Task: estimate the CHGNet 0.3.0 (machine-learned potential) result for the cadmium zinc oxide CdZn2O3 (No. 8) (under uniaxial strain of +3% in the [100] direction, other dimensions fixed).
Answer: energy relative to the unstrained structure 5.185 meV per atom and longitudinal stress in uniaxial tension (+) or compression (−) 4.131 GPa